- a-In-Zn-O (cation ratio In:Zn = 2:1), O atom (neighbours Zn at 1.97 Å (which has 4 O), In at 2.15 Å (4 O), In at 2.22 Å (6 O), In at 2.34 Å (6 O); 2.69 Å from the defect) at an O vacancy (charge +2; the missing O was bonded to 3 In; nearest metals In at 2.0 Å, In at 2.5 Å, In at 3.4 Å, In at 3.5 Å and In at 3.7 Å), 1 eV broadening, energy scale calibrated to ZnO's measured peak: r2SCAN with a full core hole (remark: not checked against measurements; a learned potential made the glass) O K-edge XAS peak cross-section (1st of 2 peaks) 1.06 Mb, maximum cross-section σ_max of O K-edge absorption peak 2 of 2 0.72 Mb
- amorphous In-Ga-Zn-O (In:Ga:Zn = 1:4:1), O atom (neighbours Ga at 1.86 Å (which has 4 O), Ga at 1.87 Å (4 O), Zn at 2.32 Å (5 O), In at 2.42 Å (4 O); 3.23 Å from the defect) at an O vacancy (charge 0; the missing O was bonded to 1 In and 1 Ga; nearest metals Ga at 1.6 Å, In at 1.7 Å, Ga at 2.8 Å, Zn at 3.0 Å and Ga at 3.7 Å), 1 eV broadening, energy scale calibrated to ZnO's measured peak: r2SCAN with a full core hole (remark: not checked against measurements; a learned potential made the glass) O K-edge XAS peak cross-section (1st of 2 peaks) 1.28 Mb, maximum cross-section σ_max of O K-edge absorption peak 2 of 2 1.05 Mb
- amorphous In-Ga-Zn oxide (In:Ga:Zn = 5:1:6), O atom (neighbours Zn at 1.94 Å (which has 3 O), Zn at 1.98 Å (4 O), Zn at 1.98 Å (4 O), In at 2.16 Å (5 O); 3.17 Å from the defect) at an O vacancy (charge +2; the missing O was bonded to 1 In and 2 Zn; nearest metals In at 2.2 Å, Zn at 2.7 Å, Zn at 2.8 Å, Zn at 2.8 Å and Zn at 3.0 Å), 1 eV broadening, energy scale calibrated to ZnO's measured peak: r2SCAN with a full core hole (remark: not checked against measurements; a learned potential made the glass; includes a lasting rearrangement of the glass) O K-edge XAS peak cross-section (1st of 3 peaks) 0.98 Mb, maximum cross-section σ_max of O K-edge absorption peak 2 of 3 0.99 Mb, oxygen K-edge X-ray absorption cross section at peak 3 of 3 0.48 Mb
- amorphous In-Ga-Zn-O (In:Ga:Zn = 2:3:1), O atom (of a hydroxyl; neighbours Ga at 2.03 Å (which has 5 O), Ga at 2.05 Å (6 O), Ga at 2.28 Å (6 O); H at 0.978 Å; 0.98 Å from the defect) at interstitial H (charge +1; as a hydroxyl; nearest metals Ga at 2.4 Å, Ga at 2.5 Å, In at 2.7 Å, Ga at 2.9 Å and Ga at 3.0 Å), 1 eV broadening, energy scale calibrated to ZnO's measured peak: r2SCAN with a full core hole (remark: not checked against measurements; a learned potential made the glass) O K-edge XAS peak cross-section (1st of 2 peaks) 1.79 Mb, maximum cross-section σ_max of O K-edge absorption peak 2 of 2 1.26 Mb
- InGaZnO4 (amorphous, quench rate = 270 K/ps), O atom (neighbours Ga at 1.88 Å (which has 4 O), Ga at 2.04 Å (5 O), In at 2.22 Å (6 O), In at 2.49 Å (5 O)), defect-free, quenched sample 5, rearranged to a lower form, 1 eV broadening, energy scale calibrated to ZnO's measured peak: LAK with a full core hole on r2SCAN geometries (remark: not checked against measurements; a learned potential made the glass) O K-edge XAS peak cross-section (1st of 2 peaks) 1.13 Mb, maximum cross-section σ_max of O K-edge absorption peak 2 of 2 0.75 Mb
- a-Ga-Zn-O (cation ratio Ga:Zn = 2:1), O atom (of a hydroxyl; neighbours Zn at 1.91 Å (which has 4 O), Zn at 1.95 Å (4 O), Zn at 2.07 Å (4 O); H at 1.017 Å; 1.02 Å from the defect) at interstitial H (charge +1; as a hydroxyl; nearest metals Zn at 2.2 Å, Zn at 2.4 Å, Zn at 2.5 Å, Ga at 2.7 Å and Zn at 2.9 Å), 1 eV broadening, energy scale calibrated to ZnO's measured peak: r2SCAN with half a core hole (remark: not checked against measurements; a learned potential made the glass) O K-edge XAS peak cross-section (1st of 2 peaks) 0.75 Mb, maximum cross-section σ_max of O K-edge absorption peak 2 of 2 1.81 Mb
- a-In-Ga-O (cation ratio In:Ga = 1:5), O atom (neighbours Ga at 1.84 Å (which has 4 O), Ga at 1.89 Å (4 O), Ga at 1.95 Å (5 O); 2.71 Å from the defect) at an O vacancy (charge 0; the missing O was bonded to 3 Ga; nearest metals Ga at 1.5 Å, Ga at 1.8 Å, Ga at 2.4 Å, Ga at 2.9 Å and In at 3.6 Å), 1 eV broadening, energy scale calibrated to ZnO's measured peak: r2SCAN with a full core hole (remark: not checked against measurements; a learned potential made the glass) absorption cross-section at the only O K-edge peak 1.59 Mb
- a-In-Ga-O (cation ratio In:Ga = 1:1), O atom (neighbours Ga at 1.90 Å (which has 4 O), Ga at 1.96 Å (4 O), In at 2.13 Å (5 O)), defect-free, quenched sample 8, 1 eV broadening, energy scale calibrated to ZnO's measured peak: r2SCAN with a full core hole (remark: not checked against measurements; a learned potential made the glass) O K-edge XAS peak cross-section (1st of 2 peaks) 1.03 Mb, maximum cross-section σ_max of O K-edge absorption peak 2 of 2 1.19 Mb
- a-Ga-Zn-O (cation ratio Ga:Zn = 1:1), O atom (of a hydroxyl; neighbours Ga at 1.86 Å (which has 4 O), Zn at 1.97 Å (4 O); H at 0.986 Å; 0.99 Å from the defect) at interstitial H (charge +1; as a hydroxyl; nearest metals Ga at 2.4 Å, Zn at 2.4 Å, Ga at 2.7 Å, Ga at 2.7 Å and Zn at 2.9 Å), 1 eV broadening, energy scale calibrated to ZnO's measured peak: LAK with a full core hole on r2SCAN geometries (remark: not checked against measurements; a learned potential made the glass; includes a lasting rearrangement of the glass) O K-edge XAS peak cross-section (1st of 2 peaks) 1.42 Mb, maximum cross-section σ_max of O K-edge absorption peak 2 of 2 0.45 Mb
- a-In-Ga-O (cation ratio In:Ga = 3:1), O atom (neighbours In at 2.08 Å (which has 5 O), In at 2.12 Å (5 O), In at 2.12 Å (5 O); 2.68 Å from the defect) at an O vacancy (charge +2; the missing O was bonded to 3 In; nearest metals In at 2.4 Å, In at 2.6 Å, In at 2.8 Å, In at 2.8 Å and Ga at 2.9 Å), 1 eV broadening, energy scale calibrated to ZnO's measured peak: r2SCAN with half a core hole (remark: not checked against measurements; a learned potential made the glass) O K-edge XAS peak cross-section (1st of 3 peaks) 1.10 Mb, maximum cross-section σ_max of O K-edge absorption peak 2 of 3 0.81 Mb, oxygen K-edge X-ray absorption cross section at peak 3 of 3 0.74 Mb
- a-In-Zn-O (cation ratio In:Zn = 5:1), O atom (neighbours In at 2.08 Å (which has 5 O), In at 2.14 Å (6 O), In at 2.21 Å (6 O), In at 2.30 Å (6 O)), defect-free, quenched sample 5, 1 eV broadening, energy scale calibrated to ZnO's measured peak: r2SCAN with a full core hole (remark: not checked against measurements; a learned potential made the glass) O K-edge XAS peak cross-section (1st of 3 peaks) 1.19 Mb, maximum cross-section σ_max of O K-edge absorption peak 2 of 3 0.68 Mb, oxygen K-edge X-ray absorption cross section at peak 3 of 3 0.66 Mb
- amorphous In-Ga-Zn-O (In:Ga:Zn = 4:1:1), O atom (neighbours Ga at 2.01 Å (which has 6 O), In at 2.14 Å (5 O), In at 2.19 Å (6 O)), defect-free, quenched sample 5, rearranged to a lower form, 1 eV broadening, energy scale calibrated to ZnO's measured peak: r2SCAN with a full core hole (remark: not checked against measurements; a learned potential made the glass) O K-edge XAS peak cross-section (1st of 5 peaks) 0.83 Mb, maximum cross-section σ_max of O K-edge absorption peak 2 of 5 0.72 Mb, oxygen K-edge X-ray absorption cross section at peak 3 of 5 0.63 Mb, O K-edge absorption cross section at the 4th of 5 peaks 0.71 Mb, O K-edge absorption cross section at the 5th of 5 peaks 0.39 Mb
- amorphous In-Ga-Zn-O (In:Ga:Zn = 2:1:3), O atom (of a hydroxyl; neighbours Zn at 2.01 Å (which has 4 O), Zn at 2.02 Å (4 O), Zn at 2.04 Å (4 O); H at 0.979 Å; 0.98 Å from the defect) at interstitial H (charge +1; as a hydroxyl; nearest metals Zn at 2.5 Å, Zn at 2.5 Å, In at 2.7 Å, Zn at 2.7 Å and In at 3.0 Å), 1 eV broadening, energy scale calibrated to ZnO's measured peak: LAK with a full core hole on r2SCAN geometries (remark: not checked against measurements; a learned potential made the glass) O K-edge XAS peak cross-section (1st of 2 peaks) 1.51 Mb, maximum cross-section σ_max of O K-edge absorption peak 2 of 2 1.49 Mb
- amorphous In-Ga-Zn-O (In:Ga:Zn = 1:1:2), O atom (of a hydroxyl; neighbours Zn at 2.03 Å (which has 4 O), Zn at 2.11 Å (5 O), In at 2.18 Å (6 O); H at 0.983 Å; 0.98 Å from the defect) at interstitial H (charge +1; as a hydroxyl; nearest metals In at 2.5 Å, Zn at 2.5 Å, Zn at 2.5 Å, Ga at 2.9 Å and In at 3.2 Å), 1 eV broadening, energy scale calibrated to ZnO's measured peak: LAK with a full core hole on r2SCAN geometries (remark: not checked against measurements; a learned potential made the glass) absorption cross-section at the only O K-edge peak 1.50 Mb
- amorphous In-Ga-Zn oxide (In:Ga:Zn = 3:1:1), O atom (neighbours Zn at 2.07 Å (which has 4 O), In at 2.10 Å (5 O), In at 2.27 Å (4 O), In at 2.29 Å (6 O); 1.7 Å from the defect) at an O vacancy (charge +2; the missing O was bonded to 2 In and 2 Zn; nearest metals In at 2.0 Å, In at 2.2 Å, Zn at 2.6 Å, Zn at 2.9 Å and Zn at 3.1 Å), 1 eV broadening, energy scale calibrated to ZnO's measured peak: r2SCAN with half a core hole (remark: not checked against measurements; a learned potential made the glass; includes a lasting rearrangement of the glass) O K-edge XAS peak cross-section (1st of 3 peaks) 1.11 Mb, maximum cross-section σ_max of O K-edge absorption peak 2 of 3 0.79 Mb, oxygen K-edge X-ray absorption cross section at peak 3 of 3 0.51 Mb
- amorphous In-Ga-Zn-O (In:Ga:Zn = 3:2:1), O atom (neighbours Ga at 1.81 Å (which has 4 O), In at 2.07 Å (5 O), In at 2.13 Å (6 O); 3.73 Å from the defect) at an O vacancy (charge 0; the missing O was bonded to 2 In, 1 Ga and 1 Zn; nearest metals Ga at 1.5 Å, In at 2.1 Å, In at 2.6 Å, Zn at 2.9 Å and Zn at 3.0 Å), 1 eV broadening, energy scale calibrated to ZnO's measured peak: r2SCAN with half a core hole (remark: not checked against measurements; a learned potential made the glass) O K-edge XAS peak cross-section (1st of 4 peaks) 0.82 Mb, maximum cross-section σ_max of O K-edge absorption peak 2 of 4 0.81 Mb, oxygen K-edge X-ray absorption cross section at peak 3 of 4 0.75 Mb, O K-edge absorption cross section at the 4th of 4 peaks 0.87 Mb
- a-In-Ga-O (cation ratio In:Ga = 2:1), O atom (neighbours Ga at 1.84 Å (which has 5 O), In at 2.10 Å (5 O), In at 2.52 Å (7 O), In at 2.57 Å (6 O)), defect-free, quenched sample 4, 1 eV broadening, energy scale calibrated to ZnO's measured peak: LAK with a full core hole on r2SCAN geometries (remark: not checked against measurements; a learned potential made the glass) O K-edge XAS peak cross-section (1st of 4 peaks) 1.06 Mb, maximum cross-section σ_max of O K-edge absorption peak 2 of 4 0.86 Mb, oxygen K-edge X-ray absorption cross section at peak 3 of 4 0.52 Mb, O K-edge absorption cross section at the 4th of 4 peaks 0.37 Mb